Simulation summary

When MgGa2Se4 (space group R-3m) is calculated with r²SCAN+rVV10, the magnetic moment is 0.0 μB/atom.